- Si(100)-2×1 fully covered by F-Si-Si-F dimers, one impact of a neutral 25 eV Ar atom, incident along the normal, on a line that passes 1.28 Å from F 1.5 Å above the top and 1.26 Å from Si at the top, slab at 0 K, at the moment of the greatest force on the projectile: r2SCAN molecular dynamics (remark: one trajectory, not a mean) force on the projectile 15.0 eV/Å, distance from the projectile to the nearest F atom 1.77 Å, depth of the projectile (below the host's highest atom, negative above it) -2.42 Å, kinetic energy of the projectile 19.00 eV
- bare Pt(111) surface, one impact of a neutral 6.8 eV Xe atom, incident at 30° from the normal, on a line that passes 1.24 Å from Pt at the top and 1.32 Å from Pt at the top, slab at 0 K, at the moment of the greatest force on the projectile: r2SCAN molecular dynamics (remark: one trajectory, not a mean) force on the projectile 14.3 eV/Å, distance from the projectile to the nearest Pt atom 2.11 Å, depth of the projectile (below the host's highest atom, negative above it) -1.99 Å, kinetic energy of the projectile 2.61 eV
- bare W(100) surface, one impact of a neutral 8 eV He atom, incident along the normal, on a line that passes 0.93 Å from W at the top and 1.44 Å from W 1.5 Å below the top, slab at 0 K, at the moment of the greatest force on the projectile: r2SCAN molecular dynamics (remark: one trajectory, not a mean) force on the projectile 20.5 eV/Å, distance from the projectile to the nearest W atom 1.35 Å, depth of the projectile (below the host's highest atom, negative above it) -0.84 Å, kinetic energy of the projectile 3.13 eV